Q: What does HSE06 on r2SCAN+rVV10 geometries give for an isolated slab of 3 cation layers cleaved from bulk rutile SnO2 (P42/mnm) along the (101) plane (zero adsorbate coverage) (remark: not checked against measurements; the k-mesh can miss a band edge)?
A: The electron affinity (from the bulk band edge, mean of both faces) is 5.87 eV.

Q: What does optB88-vdW//rev-vdW-DF2 give for the reaction Ti(C6H6)2* → Ti(cyclo[CCHCHCHCHCH])(C6H6)* + H* on Si-terminated C54-TiSi2(111) precovered with 8.8 Si per nm² (surface cell area 1.82 nm²) (remark: the same calculation in rev-vdW-DF2 missed its lab check on clean surfaces' barriers; the search may have missed a lower arrangement of the layer)?
A: The activation barrier from the adsorbed reactant is 1.26 eV, the energy of the transition state relative to the gas-phase reactant is -0.81 eV and the energy of the transition state less that on the clean surface, both relative to the gas is -0.35 eV.

Q: What does HSE06 ΔSCF give for a Ge atom (bonded to 1 Si at 2.41 Å and 2 Ge at 2.46 to 2.53 Å; 2.0 Å from the defect's centre; 2.0 Å into the Si0.5Ge0.5 from the interface) at a Si vacancy (charge -1; spin moment 1 μB; 0.7 Å into the Si0.5Ge0.5 from the interface) in a stack of commensurately grown Si0.5Ge0.5 on the (001) surface of silicon (remark: atoms' shifts narrowly missed their lab check; one small model of the interface; the mean of any spin-split line)?
A: The core-level Ge 2p binding-energy shift (relative to the same atom without the defect) is -0.80 eV.

Q: What does r2SCAN+rVV10 give for the band of the C-C stretch of CH bonded to two C and two Ru (mixed with the Ru-C stretch of C bonded to two C and four Ru; bend of CH bonded to two C and two Ru; the lower in wavenumber of 2 such; one mode per cell) at the reacting site after the step RuCp2 → C10H9Ru* + H* (RuCp2 dissociates at a C-H bond of a ring) on clean Ru(0001) (cell area 1.0 nm²) (remark: not checked against measurements; the product may have lower forms)?
A: The infrared intensity (per cell, field normal to the surface) is 0.5 km/mol.

Q: What does PBEsol ΔSCF on r2SCAN+rVV10 geometries give for a C atom (bonded to O and Ru, and to 3 W of the surface; one of 2 alike) of intact adsorbed tricarbonyl(1,3-cyclohexadiene)ruthenium on bare W(110) (coverage 0.88 per nm²) (remark: not checked against measurements; partly dissociated, with a bond stretched by over 18%)?
A: The core-level C 1s binding-energy shift (relative to C bonded to O and Ru in gaseous Ru(chd)(CO)3, after adding the adsorbate-free surface's work function) is -3.21 eV.

Q: What does r2SCAN give for the H_i-O_i defect pair in cubic Mo (space group Im-3m, cubic) (2.38 Å pair in a 108-site cell, first shells of 4 Mo for H and 4 Mo for O, 1 host atom common to both) (remark: not checked against measurements)?
A: The binding energy (positive if they attract) is 0.183 eV.

Q: What does r2SCAN give for an O atom (bonded to 2 In and 2 Ga; 2.31 Å from the defect) at an O vacancy holding one H (charge -1; as H on metal; the missing O was bonded to 1 In and 2 Ga; nearest metals Ga at 1.7 Å, Ga at 1.9 Å, In at 1.9 Å, In at 3.2 Å and In at 3.3 Å) in amorphous In-Ga oxide (In:Ga = 2:1) (remark: such values missed their lab check; a learned potential made the glass; it may ionize in a larger cell; metals trap two of the electrons, and in HSE06 such forms are almost never as stable as charge +1; the sign means little, as η is near 1)?
A: The quadrupole coupling C_Q of ¹⁷O is -2.26 MHz and the field-gradient asymmetry η is 0.92.

Q: What does HSE06 on r2SCAN geometries give for cubic InAs (space group F-43m, cubic) (under uniaxial strain perpendicular to (111), in-plane lattice parameters fixed) (remark: on a coarse k-mesh that may miss the band edges)?
A: The band gap (at r2SCAN's highest stress) is 0.00 eV.

Q: What does r2SCAN give for interstitial La in amorphous W50Si20N30 (atom relaxed after insertion at the largest voids, unweighted mean over sites) (remark: a learned potential made the glass)?
A: The Bader charge of La (at the easiest hop's saddle) is 1.45 e, the Bader volume of La (at the easiest hop's saddle) is 19.3 Å³, the magnetic moment of La (at the easiest hop's saddle) is 0 μB and the distance from La to its nearest atom (at the easiest hop's saddle) is 2.43 Å.

Q: What does DD-r2SCAN + one-dimensional multiphonon theory with HSE06 coupling give for a tellurium atom occupying an oxygen lattice site in corundum (Al2O3) (total magnetization (μB): 0 for q = 0, 1 for q = -1) (remark: one charge is never the lowest (negative U); one vibration describes it poorly; from an extrapolated curve; such values missed their lab check badly, and real capture can be far faster)?
A: The direct multiphonon capture cross-section at 300 K (electron capture at charge 0) is 2.3e-20 cm².

Q: What does LAK on r2SCAN geometries give for α-Ga2O3:Hf (R-3c) with Hf_Ga on 6.25% of Ga sites, 2.6×10²¹ cm⁻³ (neutral dopants arranged periodically, fixed undoped r2SCAN cell, without spin-orbit interaction) (remark: the same calculation in HSE06 missed its lab check)?
A: The optical effective mass along c (undoped host with as many electrons in rigid bands) is 0.559 m_e and the optical effective mass perpendicular to c (undoped host with as many electrons in rigid bands) is 0.521 m_e.

Q: What does r2SCAN+rVV10 give for the etch step (*Si)(*SiH)2Si• + C2F6(g) → (*Si)(*SiH)2SiF + CF3(CF2)(g) (the dangling bond taking F from C2F6) on Si(110), with one H on each top Si atom (1.25 nm² cell)?
A: The length of the new Si-F bond in the product is 1.62 Å.

Task: estimate the HSE06 on r2SCAN+rVV10 geometries result for polar Pca2₁ Hf0.5Zr0.5O2 with cation-site fractions of 6.25% Y and 6.25% Ta (ε_xx = ε_yy = 0% referred to the polar phase's (001) plane, this phase's own lowest-energy orientation, one SQS realization, Hf14Zr14Y2Ta2O64) (remark: not checked against measurements).
Answer: calculated band gap (counting any defect levels) 5.33 eV

Task: estimate the PBEsol ΔSCF on r2SCAN+rVV10 geometries result for a C atom (bonded to 2 H, C and Zn) of intact adsorbed ZnEt2 on bare monoclinic ZrO2(-111) (coverage 0.75 per nm²) (remark: not checked against measurements).
Answer: core-level C 1s binding-energy shift (relative to C bonded to 2 H, C and Zn in gaseous ZnEt2) -0.78 eV

Task: estimate the PBE0-D3(BJ)/SMD//B3LYP-D4 with no outer waters and a literature proton hydration energy result for the proton dissociation step [Ru(C2H7NO)2(H2O)2]^3+ <=> [Ru(C2H6NO)(C2H7NO)(H2O)2]^2+ + H^+ in water (ligand, in any protonation state: ethanolamine) (remark: the same calculation in ωB97M-V/SMD missed its lab check; the method's mean absolute error on like measurements is 4.1 log units).
Answer: pKa at 25 °C -4.6

Q: What does PBE0-D3(BJ)//ωB97X-D3(BJ) give for the protonolysis reaction Ga(CH3)3(g) + HBr(g) → Ga(CH3)2Br(g) + CH4(g) (remark: the same calculation in ωB97M-V missed its lab check on activation energies)?
A: The activation enthalpy at 298 K (from separated reactants, singlet path) is -2.1 kJ/mol.

Task: estimate the r2SCAN result for MgZnO2:Mo (space group Pmc2₁) with Mo substituting 6.25% of Mg, [Mo_Mg] = 1.3×10²¹ cm⁻³ (ordered alloy, periodic array of neutral dopants, at the undoped r2SCAN lattice, second-lowest competing form, site symmetry 1) (remark: not checked against measurements).
Answer: energy relative to the preferred form with site symmetry 1 0.11 eV, mean nearest-neighbor distance of Mo 2.030 Å, shortest nearest-neighbor distance of Mo 1.890 Å, longest nearest-neighbor distance of Mo 2.324 Å, displacement of Mo from the lattice site 0.34 Å and magnetic moment per dopant 2 μB

Q: What does DD-PBE0 on HSE06 geometries give for Co on Hf's site in HfZrO4 (space group Pc) (polar orthorhombic phase, Hf and Zr in alternate (001) planes, charge -1, spin 2, about C1 symmetry, nucleus: Hf with 7 O at 2.02 to 2.31 Å, 3.7 Å from the atom with the most spin)?
A: The net spin on the atom (in its Voronoi cell) is 0.005 electrons.

Task: estimate the TASK result for S on As's site with added H near the interface of Al2O3 on As-terminated In0.5Ga0.5As(001) (4.0 Å into the In0.5Ga0.5As from interface 1, the upper As-terminated (001) face of In0.5Ga0.5As against Al2O3) (remark: one site in one model; its depth differs with its charge; the same calculation in HSE06 missed its lab check).
Answer: transition level above valence band of In0.5Ga0.5As (+2/0) 0.00 eV

Task: estimate the G0W0@ωB97X-D3(BJ)//ωB97X-D3(BJ) result for gaseous Pt(OAc)2 (name: bis(acetato)platinum) (remark: not checked against measurements).
Answer: binding energy of occupied level 19 (counted from the highest, with levels of like energy grouped) 24.7 eV, binding energy of occupied level 20 (counted from the highest, with levels of like energy grouped) 30.6 eV and binding energy of occupied level 21 (counted from the highest, with levels of like energy grouped) 33.9 eV

Task: estimate the HSE06 on r2SCAN geometries result for an H atom (neighbours Zn at 1.62 Å (which has 3 O), Zn at 1.73 Å (4 O); nearest O at 2.57 and 2.67 Å) at an O vacancy with one H 2.2 Å away (charge -1; as H on metal; the missing O was bonded to 2 Ga and 2 Zn; the metals nearest to the vacant site are Ga at 1.4 Å, Ga at 1.6 Å, Zn at 2.1 Å, Zn at 2.6 Å and Zn at 2.7 Å) in amorphous GaZnO_x (Ga/Zn = 1/1) (remark: such values missed their lab check, which had only other elements; a learned potential made the glass; metals trap two of the electrons).
Answer: quadrupole coupling C_Q of ²H 0.088 MHz and field-gradient asymmetry η 0.09

Task: estimate the PBEsol ΔSCF on r2SCAN+rVV10 geometries result for an F atom (bonded to Si, and to Hf of the surface) of intact adsorbed SiF4 on amino-functionalized (001) facet of monoclinic-phase HfO2, carrying 3.8 NH2 bridges and 3.8 OH bridges per nm² (at a coverage of 0.95/nm²) (remark: not checked against measurements; the surface is metastable, as it has a lower form).
Answer: core-level F 1s binding-energy shift (relative to F bonded to Si in gaseous SiF4) -4.60 eV

Q: What does PBEsol on HSE06 geometries give for a ruthenium atom occupying a titanium lattice site in antiferrodistortive TiSrO3 (charge 0, spin 1, about C1 symmetry, nucleus: Sr with 12 O at 2.65 to 2.87 Å, 3.39 Å from the atom with the most spin) (remark: some of the distortion may be the host's own; the isotropic part lacks core polarization)?
A: The isotropic ⁸⁷Sr hyperfine coupling a is -0.69 MHz and the axial ⁸⁷Sr hyperfine coupling b (A∥ = a + 2b) is -0.17 MHz.

Q: What does ωB97M-V/SMD//B3LYP-D4 give for the first transition structure for solution-phase (water) scission of the Zr–N linkage of ZrF3–NHZr(OH)3, a cluster model of an oxidised zirconium nitride surface, by HF (3 further explicit waters, etchant at 1 mol/L, a path on which the metal first binds the new group; at this point: Zr-F forms)?
A: The Zr-N Wiberg bond order (bond to the leaving group) is 0.44 and the Zr-F Wiberg bond order (forming bond) is 0.06.